Crystal	Space group	Method	Remark	Result
ScRhZn	Cmcm	r2SCAN meta-GGA	-	elastic constant (C44) 47.9 GPa; elastic constant (C55) 65.4 GPa; elastic constant (C66) 41.5 GPa
MgNiRuIn	F4̄3m	r2SCAN meta-GGA	-	elastic constant (C11) 203 GPa; elastic constant (C12) 111 GPa; elastic constant (C44) 95.7 GPa
Y₂C (diyttrium carbide)	P6₃/mmc	r2SCAN meta-GGA	elastically unstable	elastic constant (C11) 160 GPa; elastic constant (C12) 43.5 GPa; elastic constant (C13) 3.0 GPa; elastic constant (C33) 118 GPa; elastic constant (C44) -4.9 GPa
LaTa2O5N	P21	r2SCAN meta-GGA	-	elastic constant (C44) 72.9 GPa; elastic constant (C55) 100 GPa; elastic constant (C66) 97.3 GPa; elastic constant (C15) -1.3 GPa; elastic constant (C25) -0.5 GPa; elastic constant (C35) -0.1 GPa
PtSnTe₄	P2/m	r2SCAN+rVV10	-	elastic constant (C11) 30.0 GPa; elastic constant (C12) 25.4 GPa; elastic constant (C13) 34.0 GPa; elastic constant (C22) 117 GPa; elastic constant (C23) 35.2 GPa; elastic constant (C33) 109 GPa
Hf₅AgSn₃	P6₃/mcm	r2SCAN meta-GGA	-	elastic constant (C11) 217 GPa; elastic constant (C12) 98.6 GPa; elastic constant (C13) 61.1 GPa; elastic constant (C33) 241 GPa; elastic constant (C44) 50.2 GPa
Ba₂YCu₂InO₇	P4/mmm	r2SCAN meta-GGA	-	elastic constant (C11) 235 GPa; elastic constant (C12) 99.0 GPa; elastic constant (C13) 61.5 GPa; elastic constant (C33) 159 GPa; elastic constant (C44) 50.5 GPa; elastic constant (C66) 78.9 GPa
Cr₂VS₄	C2/m	r2SCAN meta-GGA	-	elastic constant (C44) 65.8 GPa; elastic constant (C55) 58.9 GPa; elastic constant (C66) 61.1 GPa; elastic constant (C15) -14.1 GPa; elastic constant (C25) 6.1 GPa; elastic constant (C35) 9.3 GPa